DFT results

Formula & Space group & System & Theory & Remark & Result \\
\hline
orthorhombic BaIn$_{2}$Ga & Amm2 & - & r2SCAN+SOC & doubtful & density of states within about 0.2 eV of the Fermi level 0.387 states/eV per atom \\
tetragonal IrPt$_{8}$ & I4/mmm & - & GGA-PBEsol & - & density of states within about 0.2 eV of the Fermi level 1.765 states/eV per atom \\
tetragonal PuCu$_{2}$Si$_{2}$ & I4/mmm & (100)-oriented surface, t$_{film}$ = 5.9 Å & LDA & not the ground state & density of states within about 0.2 eV of the Fermi level 2.120 states/eV per atom; spin polarisation near the Fermi level 78.64 %; largest spin moment on one atom 5.099 μB \\
TaPt5 & C2/m & (110) surface, 14.1 Å film & r2SCAN+SOC & - & density of states within about 0.2 eV of the Fermi level 0.611 states/eV per atom \\
monoclinic Co$_{3}$AlSi$_{5}$ & C2/c & (110)-oriented surface, t$_{film}$ = 9.7 Å & HSE06 & - & density of states within about 0.2 eV of the Fermi level 0.355 states/eV per atom \\
tetragonal Sc$_{3}$PdAg$_{2}$ & P4/mmm & (101)-oriented surface, t$_{film}$ = 9.5 Å & GGA-PBEsol & - & density of states within about 0.2 eV of the Fermi level 0.960 states/eV per atom \\
tetragonal RuPt & P4/nmm & (110)-oriented surface, t$_{film}$ = 5.7 Å & r²SCAN & doubtful & density of states within about 0.2 eV of the Fermi level 1.019 states/eV per atom \\
monoclinic VTaC$_{2}$ & C2/m & (100)-oriented surface, t$_{film}$ = 19.4 Å & vdW-DF & - & density of states within about 0.2 eV of the Fermi level 0.430 states/eV per atom \\
Ru2RhPt & P4mm & (110) surface, 5.7 Å film & GGA-PBEsol & - & density of states within about 0.2 eV of the Fermi level 1.401 states/eV per atom \\
tetragonal WRu$_{2}$Ga & P4/mmm & (110)-oriented surface, t$_{film}$ = 4.2 Å & HSE06 & - & density of states within about 0.2 eV of the Fermi level 0.599 states/eV per atom \\
hexagonal ScZrSnC & P6$_{3}$mc & (11$\bar{2}$0)-oriented surface, t$_{film}$ = 8.3 Å & GAM & - & density of states within about 0.2 eV of the Fermi level 0.594 states/eV per atom \\
trigonal LaIrCoO$_{6}$ & P312 & (11$\bar{2}$0)-oriented surface, t$_{film}$ = 7.6 Å & r2SCAN+rVV10 & doubtful: the run may have ended in a false, metastable or unconverged electronic or spin state & density of states within about 0.2 eV of the Fermi level 0.244 states/eV per atom; spin polarisation near the Fermi level -90.21 %; largest spin moment on one atom 1.964 μB \\
rhombohedral MgYRh$_{4}$Sb$_{2}$ & R$\bar{3}$m & (11$\bar{2}$0)-oriented surface, t$_{film}$ = 11.1 Å & SOGGA & - & density of states within about 0.2 eV of the Fermi level 0.601 states/eV per atom \\
tetragonal RuZn$_{3}$ & I4/mmm & (100)-oriented surface, t$_{film}$ = 7.4 Å & LDA & - & density of states within about 0.2 eV of the Fermi level 0.610 states/eV per atom \\
Zr2Sn & - & (100) film, about 8 Å thick & WC & - & density of states within about 0.2 eV of the Fermi level 1.296 states/eV per atom \\
rhombohedral Sc$_{4}$Au$_{2}$CuGa & R$\bar{3}$m & (11$\bar{2}$0)-oriented surface, t$_{film}$ = 4.7 Å & r²SCAN & - & density of states within about 0.2 eV of the Fermi level 0.798 states/eV per atom \\
tetragonal Hf$_{4}$CN$_{3}$ & P4/mmm & (110)-oriented surface, t$_{film}$ = 6.8 Å & HSE06 & doubtful & density of states within about 0.2 eV of the Fermi level 0.157 states/eV per atom \\
monoclinic CuIn$_{3}$ & P2$_{1}$/m & (110)-oriented surface, t$_{film}$ = 7.1 Å & GGA-PBEsol & doubtful & density of states within about 0.2 eV of the Fermi level 0.385 states/eV per atom \\
monoclinic Pd$_{6}$Au$_{2}$Ag & C2/m & - & r²SCAN & - & density of states within about 0.2 eV of the Fermi level 1.051 states/eV per atom \\
monoclinic FePtNi & C2 & (001)-oriented surface, t$_{film}$ = 10.6 Å & vdW-DF-cx & - & density of states within about 0.2 eV of the Fermi level 0.958 states/eV per atom; spin polarisation near the Fermi level -54.61 %; largest spin moment on one atom 3.122 μB \\
Pt3Zn2 & - & (0001) film, about 11 Å thick ({111} on the underlying cubic axes), with Ni for the outermost Pt & LDA+SOC & - & density of states within about 0.2 eV of the Fermi level 0.735 states/eV per atom \\
Ti2PS2 & R-3m & sheet, 3 layers & LDA & - & density of states within about 0.2 eV of the Fermi level 0.481 states/eV per atom \\
hexagonal Zr$_{4}$AsN$_{2}$S & P$\bar{6}$m2 & (11$\bar{2}$0)-oriented surface, t$_{film}$ = 8.4 Å & vdW-DF2 & - & density of states within about 0.2 eV of the Fermi level 0.539 states/eV per atom \\
Sr3Pt4Ge2 & C2/m & (001) surface, 8.5 Å film & GGA-PBEsol & - & density of states within about 0.2 eV of the Fermi level 0.514 states/eV per atom \\
antiperovskite Cr$_{3}$NAs & - & - & GGA-PBEsol & doubtful & density of states within about 0.2 eV of the Fermi level 0.803 states/eV per atom; spin polarisation near the Fermi level 2.86 %; largest spin moment on one atom 1.321 μB \\
tetragonal Nb$_{4}$Ru$_{5}$Zn & P4/mmm & (110)-oriented surface, t$_{film}$ = 6.7 Å & GGA-PBEsol & - & density of states within about 0.2 eV of the Fermi level 0.737 states/eV per atom \\
cubic Hf$_{3}$Si & Pm$\bar{3}$m & (111)-oriented surface, t$_{film}$ = 7.3 Å & GAM & - & density of states within about 0.2 eV of the Fermi level 1.248 states/eV per atom \\
tetragonal Ca$_{2}$ScPd$_{3}$ & P4/mmm & - & GGA-PBEsol & - & density of states within about 0.2 eV of the Fermi level 0.573 states/eV per atom \\
tetragonal ordered W$_{0.625}$Mo$_{0.375}$ & P4/mmm & (110)-oriented surface, t$_{film}$ = 11.1 Å & GGA-PBEsol & doubtful & density of states within about 0.2 eV of the Fermi level 0.784 states/eV per atom \\
HfRhAs & P-62m & - & r²SCAN & - & density of states within about 0.2 eV of the Fermi level 0.363 states/eV per atom \\
rhombohedral MgScPd$_{4}$Sn$_{2}$ & R$\bar{3}$m & (11$\bar{2}$0)-oriented surface, t$_{film}$ = 4.6 Å & r²SCAN & - & density of states within about 0.2 eV of the Fermi level 0.535 states/eV per atom \\
HfPt2 & I4/mmm & - & mBEEF & - & density of states within about 0.2 eV of the Fermi level 0.563 states/eV per atom; mean Fermi velocity 4.345 10⁵ m/s \\